Computed values

Formula & Case & Method & Remark & Result \\
\hline
gas-phase reaction Mg(OiPr)2 + NH3 → Mg(NH2)(OiPr) + iPrOH & - & ωB97M(2)//PBE0-D3(BJ) & not checked against measurements & ΔrH(298 K) 58.2 kJ mol⁻¹ \\
gas-phase reaction MoF6 + Si(CH3)(OSiH3)3 → Mo(CH3)F5 + SiF(OSiH3)3 & second reactant: a molecular model of a methyl; surface modeled: a low-k organosilicate & ωB97M-V//ωB97X-D3(BJ) & not checked against measurements & reaction enthalpy ΔH_r (298 K) -25.3 kJ mol⁻¹; Gibbs free energy of reaction at 100 °C and 1 bar -32.3 kJ mol⁻¹; Gibbs free energy of reaction at 200 °C and 1 bar -33.9 kJ mol⁻¹; Gibbs free energy of reaction at 300 °C and 1 bar -35.4 kJ mol⁻¹; Gibbs free energy of reaction at 400 °C and 1 bar -36.9 kJ mol⁻¹ \\
gas-phase reaction Zr(OiPr)4 + NH3 → Zr(NH2)(OiPr)3 + iPrOH & - & ωB97M(2)//PBE0-D3(BJ) & not checked against measurements & ΔrH(298 K) 82.3 kJ mol⁻¹ \\
gas-phase reaction LaCp3 + HF → LaCp2F + CpH & - & CCSD(T)//PBE0-D3(BJ) & not checked against measurements & ΔrH(298 K) 0.4 kJ mol⁻¹ \\
gas-phase reaction PtO2 → Pt + O2 & - & optB88-vdW//PBE0-D3(BJ) & not checked against measurements; spin-orbit coupling is treated only roughly; a ground state's spin is unsure & heat of reaction, ΔH, at 298 K 388.5 kJ mol⁻¹ \\
gas-phase ligand exchange between RuF5 and Zn(C2H5)2 to form Ru(C2H5)F4 and Zn(C2H5)F & - & PBE0-D3(BJ)//ωB97X-D3(BJ) & not checked against measurements & reaction enthalpy ΔH_r (298 K) -237.6 kJ mol⁻¹ \\
gas-phase reaction Ti(nPr)(OMe)3 → TiH(OMe)3 + propene & - & CCSD(T)//PBE0-D3(BJ) & not checked against measurements & ΔrH(298 K) 114.6 kJ mol⁻¹ \\
gas-phase reaction between SiHCl3 and atomic O yielding SiCl3 and OH by abstraction & - & PW6B95-D3(BJ)//ωB97X-D3(BJ) & - & reaction enthalpy ΔH_r (298 K) -50.0 kJ mol⁻¹ \\
gas-phase insertion reaction of SiF2 with TiCl4 giving Ti(SiClF2)Cl3 & - & CCSD(T)//ωB97X-D3(BJ) & the same calculation in ωB97M-V missed its lab check on transition metals' reaction enthalpies & reaction enthalpy ΔH_r (298 K) -63.4 kJ mol⁻¹ \\
gas-phase reaction WCl5 + Si(CH3)(OSiH3)3 → W(CH3)Cl4 + SiCl(OSiH3)3 & second reactant: a molecular model of a methyl; surface modeled: a low-k organosilicate & r2SCAN-D4//ωB97X-D3(BJ) & not checked against measurements; strong spin-orbit coupling is left out & reaction enthalpy ΔH_r (298 K) 4.9 kJ mol⁻¹ \\
gas-phase reaction Ga(NMe2)3 → GaH(NMe2)2 + MeN=CH2 & - & CCSD(T)//PBE0-D3(BJ) & not checked against measurements & ΔrH(298 K) 110.8 kJ mol⁻¹ \\
addition WO2Cl2(g) + BCl3(g) → WO(BCl2O)Cl3(g) & - & r2SCAN-D4//ωB97X-D3(BJ) & not checked against measurements & reaction enthalpy ΔH_r (298 K) -90.6 kJ mol⁻¹ \\
gas-phase reaction S(OiPr)2 → SH(OiPr) + Me2CO & - & CCSD(T)//PBE0-D3(BJ) & not checked against measurements & ΔrH(298 K) 5.0 kJ mol⁻¹ \\
the gas-phase reaction CH3NCHC(CH2)OH → CH2C(OH)CHN + CH3 & - & PBE0-D3(BJ) & - & heat of reaction, ΔH, at 298 K 332.0 kJ mol⁻¹; entropy change of the reaction at 298 K and 1 bar 172 J/(mol K) \\
the gas-phase abstraction SnCl4 + H → SnCl3 + HCl & - & r2SCAN-D4//ωB97X-D3(BJ) & - & reaction enthalpy ΔH_r (298 K) -91.1 kJ mol⁻¹ \\
gas-phase oxidative addition Rh(acac)(cod) + HI → RhH(acac)(cod)I & acac: acetylacetonate, cod: 1,5-cyclooctadiene & r2SCAN-D4//ωB97X-D3(BJ) & the same calculation in ωB97M-V missed its lab check on transition metals' reaction enthalpies & reaction enthalpy ΔH_r (298 K) -46.8 kJ mol⁻¹ \\